## Y2PN2 (I4/mmm, no. 139)
DFT (LDA) results
lowest optical phonon at the zone centre (negative if imaginary): 107.3 cm⁻¹